Calculated properties

α-BeO, interstitial tantalum (Ta_i) by DFT (r2SCAN) (remark: the spin is unsure; a lower state may be missing; this charge state isn't settled) => local moment on the Ta atom (charge -2, in its PAW sphere) 0.57 μB